First-principles data

crystal; space group; case; theory; remark; result
Rh2Cu5; P-1; Zn substituting for Cu (next to 8 Cu and 4 Rh), 1 in 20; HSE; -; substitution energy -0.82 eV
LiSnAs; R-3m; (10-11) surface, 14.4 Å film; LDA; -; computed band gap 0.37 eV
Sc4InSnC2; P-6m2; (11-20) face, 6.6 Å thick layer; r²SCAN; doubtful; density of states within about 0.2 eV of the Fermi level 0.287 states/eV per atom
Ti3TaGa2C2; P3m1; (11-20) face, 4.6 Å thick layer; r²SCAN; -; work function 3.76 eV
TiTa2Ru6Al3; P-3m1; -; r²SCAN; -; energy of formation -0.84 eV per atom
Ru2RhAl3; P-3m1; (10-10) face, 14.6 Å thick layer; HSE; -; computed band gap 0.00 eV
Mg3AuAg2; -; (101) slab, t_film ≈ 9 Å, surface ∥ parent {310}_cubic; GGA-PBEsol; -; computed band gap 0.00 eV
LaZr2Ir2; I4/mmm; neutral vacancy on the Zr sublattice, 25-atom simulation cell, with respect to the elemental phases; GGA-PBEsol; -; defect formation energy 3.51 eV